We ran r²SCAN-D4/SMD//B3LYP-D4 on the aqueous reaction NH3 + Ti(OH)3(NHTi(OH)3) → Ti(OH)3(NH2) + Ti(OH)3(NH2) (undissociated molecules at 1 mol/L in pure water, no explicit solvent) (remark: checked against only a few measurements) and found that its change in Gibbs energy on reaction at 25 °C is -58.8 kJ/mol.
When tetragonal (P42/nmc) ZrO$_2$ co-doped with 3.12 at.% Sr and 3.12 at.% W (cation basis) (stress-free, Zr$_{30}$SrWO$_{64}$ SQS supercell, one configuration) is calculated with DFT (PBEsol) (remark: the same calculation in r2SCAN+rVV10 missed its lab check; functionals disagree widely), the mean static relative permittivity at constant strain is 47.9, the smallest principal value of ε$_r$^S (static) is 22.4, the intermediate principal static dielectric constant at constant strain is 57.3 and the greatest principal value of the static relative permittivity tensor at zero strain change is 64.0.
We ran ωB97M(2)//PBE0-D3(BJ) on the gas-phase reaction BrF3 → BrF2 + F (remark: not checked against measurements) and found that its ΔH$_{diss}$(298 K) of the bond is 232.7 kJ/mol.
We ran scalar-relativistic r²SCAN on a pair of neutral As and Ta atoms in vacuum (lowest-energy state found, classical scattering from the repulsive branch, Ta incident on As at rest, as a function of laboratory energy) (remark: not checked against measurements) and found that its cross-section for nuclear stopping at an energy of 342 eV is 660 eV Å², its cross-section for nuclear stopping at an energy of 1025 eV is 1270 eV Å², its cross-section for nuclear stopping at an energy of 3415 eV is 2380 eV Å² and its cross-section for nuclear stopping at an energy of 10245 eV is 4020 eV Å².
When the N(CH$_3$)$_2$ adsorbate layer on the mixed Mo–N termination of β-Mo$_2$N(001) (1.08 nm² of surface per periodic cell) is calculated with rev-vdW-DF2 (remark: at best metastable in rev-vdW-DF2; a forced packing, past saturation), the work function at an adsorbate density of 7.4 nm⁻² is 3.19 eV and the layer-averaged Bader charge of the adsorbates at a surface density of 7.4 nm⁻² is -0.43 e.
We ran rev-vdW-DF2//r²SCAN+rVV10 on the reaction Hf* + 4 F* + Al(CH3)3(g) → Hf vacancy + HfF3(CH3)(g) + AlF(CH3)2(g) at a top Hf atom (originally bonded to 6 F) on (100) HfF$_4$ (simulation cell with a 1.52 nm² cross-section parallel to the surface) (remark: r2SCAN+rVV10 missed its lab check on which materials etch) and found that its total reaction energy per atom removed is 2.79 eV.
We ran r²SCAN+rVV10 on the reaction O-H* + Ru(chd)(CO)3 → O-Ru(CO)3(chd·H)* (Ru(chd)(CO)3 = tricarbonyl(1,3-cyclohexadiene)ruthenium) at a full inhibitor layer of acetic acid (bound by AcOH + OH* → C2H3O2* + H2O; 3.4 per nm²) on amorphous SiO2 with 4.1 OH per nm² (1.45 nm² cell) (remark: not checked against measurements; one patch of a glass that a learned potential made; the slab has a lower form) and found that its E$_{TS}$ relative to the separated reactants is 2.42 eV, its activation barrier relative to the adsorbed state is 3.16 eV, its ΔE$_{TS}$ = E$_{TS}$(with inhibitor) − E$_{TS}$(without inhibitor), best site on each surface is 2.51 eV and its reaction energy before product desorption, relative to the separated reactants is 1.27 eV.
We ran PBE0-D3(BJ)/SMD//B3LYP-D4 on the aqueous cleavage of the Si-C bond of Si(OH)3-CH2SiH3 (a cluster model of SiC or SiCO) by HF with H3O⁺ (3 further explicit waters, etchant at 1 mol/L, its parts already together, dissociative path) (remark: this method missed its lab check) and found that its ΔG(separated reactants → reactant complex) at 25 °C is 18.8 kJ/mol, its free energy of activation for step 1 (hydrogen transfer) relative to the separate reactants at 25 °C is 145.1 kJ/mol, its Gibbs free energy of the first intermediate (bond intact) relative to the separated reactants at 25 °C is 132.2 kJ/mol, its Gibbs free energy of the second intermediate (bond cleaved, nothing in its place) relative to the separated reactants at 25 °C is 110.1 kJ/mol and its Gibbs energy ΔG of the post-reactive complex relative to the reactants at infinite separation (25 °C) is -75.5 kJ/mol.
When the gas-phase dissociative electron attachment e⁻ + V(NEtMe)2 → V(NEtMe)⁻ + NEtMe is calculated with ωB97M-V//ωB97X-D3(BJ) (remark: not checked against measurements), the thermodynamic threshold energy at 0 K is 2.63 eV.
We ran ωB97M(2)//PBE0-D3(BJ) on the gas-phase reaction Ga(acac) → Ga + acac (acac: acetylacetonato) (remark: not checked against measurements) and found that its ΔH$_{diss}$(298 K) of the bond is 423.2 kJ/mol.
When tricarbonyl(1,3-cyclohexadiene)ruthenium adsorbed on amorphous HfO$_2$ surface bearing 6.7 OH groups per nm² (1.19 nm² supercell, gas pressure 10 Pa) is calculated with transition-state theory on ωB97M-V//r²SCAN+rVV10 (remark: not checked against measurements; one patch of a glass that a learned potential made), the log10 θ$_{eq}$ of the intact molecule at 250 °C, neglecting reactions is -4.0.
When As$_{\mathrm{i}}$ in beta-Si$_3$N$_4$ is calculated with DD-RSH-CAM, the nearest-neighbor As-N distance (charge state +3) is 2.35 angstrom, the nearest-neighbor As-N distance (charge state +2) is 2.44 angstrom, the nearest-neighbor As-N distance (charge state +1) is 2.49 angstrom, the nearest-neighbor As-N distance (charge state 0) is 2.12 angstrom, the nearest-neighbor As-N distance (charge state -1) is 2.12 angstrom and the nearest-neighbor As-Si distance (charge state -3) is 2.33 angstrom.
We ran r²SCAN molecular dynamics on one impact of a neutral 8 eV He atom on bare (100) face of W (target at 0 K, bombarded at normal incidence, line of incidence 1.36 Å from W in the surface plane and 1.23 Å from W 1.5 Å beneath it, depth zero at the highest host atom, negative on the vacuum side) (remark: one trajectory, not a mean) and found that its potential energy change ΔV at 25.4 fs along the trajectory is 6.79 eV, its potential energy change ΔV at 31 fs along the trajectory is 6.40 eV, its potential energy change ΔV at 38.9 fs along the trajectory is 2.00 eV, its potential energy change ΔV at 46.7 fs along the trajectory is 0.67 eV, its potential energy change ΔV at 50.3 fs along the trajectory is 0.49 eV and its potential energy change ΔV at 57.5 fs along the trajectory is 0.51 eV.
We ran HSE06 + Boltzmann transport with a constant mean free path on Li$_2$Ca (Fd-3m) (r2SCAN-optimized geometry) (remark: the same calculation in r2SCAN missed its lab check) and found that its low-field ordinary Hall constant at 295 K (positive if hole-like) is -1.40 ×10⁻¹⁰ m³/C.
We ran HSE06 on r²SCAN geometries on an H atom (neighbours Ga at 1.56 Å (which has 3 O), Zn at 1.95 Å (4 O); nearest O at 2.40 and 2.62 Å) at an O vacancy holding one H (charge 0; as H on metal; the missing O was bonded to 2 Ga and 1 Zn; nearest metals Zn at 1.6 Å, Ga at 1.9 Å, Ga at 2.2 Å, Zn at 3.3 Å and Zn at 3.6 Å) in amorphous gallium zinc oxide with an atomic Ga:Zn ratio of 2:1 (remark: a learned potential made the glass; this form is never the stable one in HSE06) and found that its s-channel spin population in the atom's projector augmented-wave sphere is 0.001 electrons.
When rutile TiO2 ((101) film clamped to the lattice of MoO2, space group P1) is calculated with DD-PBE0 on r²SCAN+rVV10 geometries (remark: not checked against measurements), the computed energy band gap is 3.38 eV.
When GaN(0001) (initially 0.75 ML OH + 0.25 ML H$_2$O filling the Ga top sites) with 8.6 F atoms per nm² in place of OH (simulation cell with a 1.05 nm² cross-section parallel to the surface) is calculated with HSE06//r²SCAN+rVV10 (remark: the polar slab has an unscreened field; the starting surface has a lower form), the surface-modification-induced change in vacuum level relative to the electrostatic potential at the slab center is 1.78 eV.
When interfacial Ta in the Mo(110)/Ti-TiN(111) coincidence interface (Ti-terminated TiN) (Γ = 1/0.98 atoms/nm², 14:13 interface supercell, twisted by 0.8°, TiN lattice strained 0.2% and -2.7%) is calculated with DFT (r2SCAN) (remark: not checked against measurements; an idealized interface, with no sites tried inside the TiN), the free-surface segregation energy of a solute from a substitutional site in bulk Mo to the TiN fracture surface (negative if bound) is 2.58 eV.
We ran B3LYP-D4/C-PCM on the second intermediate in the aqueous cleavage of the W-O bond of WO2(OH)-OWO2OH (a cluster model of WO3) by HF with H3O⁺ (3 further explicit waters, etchant at 1 mol/L, its parts already together, a path on which the metal first binds the new group; at this point: with the bond whole and a new group other than water on the metal) and found that its tungsten–oxygen separation along the bond to the leaving group is 2.025 angstrom, its tungsten–fluorine distance in the new bond is 1.905 angstrom and its angle between the newly formed bond and the leaving-group bond is 154 deg.
When the reaction Ge2H6(g) → GeH3* + GeH3* (dissociative adsorption; GeH3 goes to the Si atom and GeH3 to the Ge atom) at two bonded surface atoms (bare Si and bare Ge) on H-covered Si(110) surface, apart from the reacting sites (cell cross-section 1.25 nm² parallel to the surface) is calculated with HSE06-D3(BJ)//r²SCAN+rVV10 with a CCSD(T) cluster correction (remark: r2SCAN+rVV10 missed its lab check on barriers; other bonds change too; the product isn't quite the equation's), the ΔE‡_rev is 1.17 eV.
When Ta diffusion by exchange with a vacancy in HfN (Fm-3m) (replacing hafnium, with a hafnium-site vacancy as its partner) is calculated with PBEsol on r²SCAN geometries (remark: not checked against measurements), the E$_b$(solute–vacancy), with E$_b$ > 0 for attraction is 0.09 eV.
When a single Ni adatom at an A step (with a square microfacet) of Co(0001) is calculated with transition-state theory on RPBE (remark: the same calculation in r2SCAN+rVV10 missed its lab check on barriers; only a scale, as the barrier is under 3 kT), the terrace diffusion hop rate per path at 400 °C is 2e+11 s⁻¹.
When the reaction O-H* + TiCl4 → O-TiCl3* + HCl on amorphous TiO2 with 4.1 OH per nm² (1.46 nm² cell) is calculated with rev-vdW-DF2//r²SCAN+rVV10 (remark: r2SCAN+rVV10 missed its lab check on barriers; a higher saddle may lie on the way; one patch of a glass that a learned potential made; the adsorbed molecule has a nearly broken bond), the activation barrier relative to the adsorbed state is 0.42 eV.
We ran ωB97M-V//ωB97X-D3(BJ) on the gas-phase dissociation Hf(OiPr)2⁺ → Hf(OiPr)⁺ + OiPr (remark: not checked against measurements) and found that its dissociation energy at 0 K is 5.05 eV.